We ran HSE on Na2Li4MnCl8 (I4/mmm) (remark: doubtful: it includes the strain energy of another functional's geometry) and found that its alloy formation enthalpy from the Fm-3m parent compounds Na6MnCl8 and Li6MnCl8 is 25.23 meV/atom.